We ran SCAN on NiAs-type AlAs [P63/mmc] (-2.4% biaxial strain in the (0001) plane) (remark: doubtful) and found that its strain energy Es is 11.72 meV per atom. When zinc-blende cadmium selenide [F4̄3m, cubic] (-3% (111) biaxial strain) is calculated with r²SCAN, the strain energy Es is 14.93 meV per atom and the avg. in-plane stress (+ = tension) is -2.652 GPa. We ran PET-MAD-S 1.6 (machine-learned potential) on Nb4AsP3 [Pmm2] (-4.5% biaxial strain in the (001) plane, other dimensions held) and found that its strain energy Es is 95.08 meV per atom and its avg. in-plane stress (+ = tension) is -22.94 GPa. When PbCO₂Cl [C2/m, monoclinic] (+2% (010) biaxial strain) is calculated with MACE-MPA-0 (machine-learned potential), the strain energy Es is 1.479 meV per atom and the avg. in-plane stress (+ = tension) is 0.606 GPa. When B1 yttrium nitride (biaxially strained by +1.5% in the (001) plane, cell otherwise fixed) is calculated with GGA-PBEsol, the strain energy Es is 8.212 meV per atom and the avg. in-plane stress (+ = tension) is 5.867 GPa. When titanium arsenide [P6₃/mmc, hexagonal] (+4.5% uniaxial deformation along [112̄0], cell otherwise fixed) is calculated with SevenNet-l3i5 (machine-learned potential), the strain energy Es is 15.85 meV per atom and the uniaxial stress σ (positive in tension) is 6.240 GPa. When RbTaF6 [Fm-3m] (+1% uniaxial strain along [001]) is calculated with GGA-PBEsol, the strain energy Es is 0.249 meV per atom and the uniaxial stress σ (positive in tension) is 0.294 GPa. We ran LDA on rutile GeO2 [P42/mnm] (+1.6% uniaxial strain along [001], other dimensions held) and found that its strain energy Es is 3.900 meV per atom and its uniaxial stress σ (positive in tension) is 7.999 GPa. We ran N12 on In₂AlP₂As [P3m1, trigonal] (+0.5% (0001) biaxial strain) and found that its strain energy Es is 0.548 meV per atom and its avg. in-plane stress (+ = tension) is 0.765 GPa. We ran GGA-PBEsol on Sn₆STe₅ [P3̄m1, trigonal] (-1.5% (101̄0) biaxial strain) and found that its strain energy Es is 3.177 meV per atom and its avg. in-plane stress (+ = tension) is -1.154 GPa. When wurtsalt ZnZrN₂ (biaxially strained by +3% in the (0001) plane, cell otherwise fixed) is calculated with LDA, the strain energy Es is 32.55 meV per atom and the avg. in-plane stress (+ = tension) is 13.76 GPa. We ran PET-OMat-S (machine-learned potential) on Cd₄MgZnSe₅Te [Cm, monoclinic] (biaxially strained by -3% in the (001) plane, cell otherwise fixed) and found that its strain energy Es is 17.25 meV per atom and its avg. in-plane stress (+ = tension) is -3.336 GPa.